HSE06 run on N on O's site near the interface of SiO2 on the polar faces of GaN, 1.3 Å into the amorphous SiO2 from interface 1, the Ga face, (0001), of GaN against SiO2, at a site bonded to 1 Ga + 1 Si (remark: one site in one model; a metastable level; includes a wider rearrangement of the stack; this method missed its lab check) finished: E_t − E_v (+2/+1), GaN = 0.83 eV, E_CBM(GaN) − ε(+2/+1) = 2.38 eV, E(+2/+1) − E_V, with E_V of amorphous SiO₂ = 1.87 eV, E_CBM(a-SiO₂) − ε(+2/+1) = 5.60 eV
HISS run on Ga vacancy plus 2 H near the interface of Al₂SiO₅ on GaN(0001), 3.5 Å deep in GaN, interface 1, Ga-face (0001) GaN/Al₂SiO₅ (remark: one site in one model; includes a wider rearrangement of the stack; an unsure charge correction; the same calculation in HSE06 missed its lab check) finished: E_t − E_v (+5/+4), GaN = 0.41 eV, E_t − E_v (+4/+3), GaN = 1.05 eV, E_t − E_v (+3/0), GaN = 1.69 eV, E_t − E_v (+3/-1), GaN = 1.71 eV
HISS run on O vacancy decorated with 2 H atoms in the interfacial region of HfO₂ on GaN(0001), 0.8 Å from the Ga-face GaN (0001) interface (interface 1) into the amorphous HfO₂ (remark: one site in one model; includes a wider rearrangement of the stack; the same calculation in HSE06 missed its lab check) finished: E_t − E_v (+2/0), GaN = 2.96 eV